Simulation summary

r2SCAN+SOC gives HfZr2TiN4 (#25) (remark: doubtful: it includes the strain energy of another functional's geometry) a total energy with respect to the Pmmm-ordered phase of -9.969 meV atom⁻¹. r2SCAN+rVV10 predicts that VZnHgGa (I4/mmm) (remark: doubtful: it includes the strain energy of another functional's geometry) has a total energy with respect to the Pmmm-ordered phase of 3.331 meV atom⁻¹. PET-MAD-S 1.6 (machine-learned potential) gives Ba2AgAuIn (Imm2) a total energy with respect to the Pmmm-ordered phase of 0.826 meV atom⁻¹. r2SCAN gives Ni2MnFe (#123) (remark: doubtful: it includes the strain energy of another functional's geometry) a total energy with respect to the Pmmm-ordered phase of 41.70 meV atom⁻¹. PBEsol gives Cs4AuH3 (Fmmm) (Fmm2 order) a total energy with respect to the Pmmm-ordered phase of 0.003 meV atom⁻¹.